Computed values

Calculations on FeRbIO6 [P312] with r2SCAN yield an effective density of states in the valence band at 300 K of 3.6e+20 per cm³, an energy separation to the next valence band of the same spin of 1.67 eV and a magnitude of the VBM offset between spin channels of 1.06 eV. With r2SCAN, we obtain for Ce2H4Se [R-3m] an effective density of states in the valence band at 300 K of 4.8e+20 per cm³, an energy separation to the next valence band of the same spin of 0.00 eV and a magnitude of the VBM offset between spin channels of 1.45 eV. With r2SCAN+U, we obtain for Mn3CoMgO8 [Cm] an effective density of states in the valence band at 300 K of 7.9e+19 per cm³, an energy separation to the next valence band of the same spin of 0.81 eV and a magnitude of the VBM offset between spin channels of 0.24 eV. Calculations on VTl2Cl6 [I4/mmm] with r2SCAN+U+rVV10 yield an effective density of states in the valence band at 300 K of 1.9e+20 per cm³, an energy separation to the next valence band of the same spin of 0.00 eV and a magnitude of the VBM offset between spin channels of 0.29 eV. Calculations on Mn3ZnO10 [P1] with r2SCAN+U+rVV10 yield an effective density of states in the valence band at 300 K of 1.5e+21 per cm³, an energy separation to the next valence band of the same spin of 0.00 eV and a magnitude of the VBM offset between spin channels of 0.34 eV. With r2SCAN, we obtain for Hg3KRb2F12 [P-1] an effective density of states in the valence band at 300 K of 7.3e+20 per cm³, an energy separation to the next valence band of the same spin of 0.51 eV and a magnitude of the VBM offset between spin channels of 0.26 eV.